Computed values

Crystal, Case, Theory, Remark, Result
hydroxyl-covered (-111) face of monoclinic-phase HfO2 with 2.3 singly coordinated and 2.3 bridging OH species per nm², "reaction O-H* + Ru(EtCp)2 → O-Ru(EtCp)* + EtCpH (Ru(EtCp)2 = bis(ethylcyclopentadienyl)ruthenium), cell footprint 1.31 nm²", optB88-vdW//r2SCAN+rVV10, not checked against measurements, "adsorbed-product state energy with respect to the isolated reactants 0.05 eV; reaction energy from the separated reactants to the separated products 1.69 eV; ΔE, separated reactants → separated products, annealed surface 1.48 eV; energy cost of desorbing the volatile by-product 1.64 eV"
bare Ru(0001), "bis(cyclopentadienyl)ruthenium adsorbed on a full inhibitor layer of ethanol (bound by EtOH → C2H5O* + ½ H2; 5.7 per nm²), 1.57 nm² cell", transition-state theory on optB88-vdW//r2SCAN+rVV10, not checked against measurements; with estimated vibrations, Arrhenius E_des for intact molecular desorption at 250 °C 0.54 eV; log10 of the rate coefficient for molecular desorption in s⁻¹ at 150 °C 9.9; log10 of the rate coefficient for molecular desorption in s⁻¹ at 250 °C 11.1; log10 of the rate coefficient for molecular desorption in s⁻¹ at 350 °C 11.9
bare W(110), "HfCl4 adsorbed on a full inhibitor layer of butylsilane (bound by SiH3(nBu) → SiC4H11* + ½ H2; 4.7 per nm²), less one molecule per cell,, 1.48 nm² cell", r2SCAN+rVV10, not checked against measurements; the reference layer relaxed to a lower form, ΔE_ads for the molecularly adsorbed state (negative = stable) -0.65 eV
bare TiN(100), "reaction [C2H3O2]* + Ru(cymene)(chd) → [C2H3O2]Ru(cymene)* + chd (Ru(cymene)(chd) = (1,3-cyclohexadiene)(p-cymene)ruthenium) at a full inhibitor layer of acetic acid (bound by AcOH → C2H3O2* + ½ H2; 5.6 per nm²), less one molecule per cell,, 1.78 nm² cell, gas at 10 Pa", transition-state theory on rev-vdW-DF2//r2SCAN+rVV10, "not checked against measurements; a higher saddle may lie on the way; a spectator ligand has slipped on or left its metal; from a constrained structure, not a true saddle; with estimated vibrations", "lg(r_net / s⁻¹) per site, competing pathways excluded, T = 150 °C -38.2; lg(r_net / s⁻¹) per site, competing pathways excluded, T = 250 °C -31.3; lg(r_net / s⁻¹) per site, competing pathways excluded, T = 350 °C -26.7"